According to PBE+U, Gd3Cu3Bi4 (space group I-43d) has an energy of formation of -0.52 eV per atom.